Computed values

| formula | space group | case | theory | computed band gap [eV] |
|---|---|---|---|---|
| rhombohedral Cd<sub>3</sub>SnTe<sub>4</sub> | #160 | on the lattice of SnGe3Te4 | HSEsol | 0.00 |
| monoclinic InGa<sub>3</sub>Al<sub>2</sub>N<sub>6</sub> | #8 | +1.5% biaxial strain in the (001) plane | HSE06@PBE | 2.73 |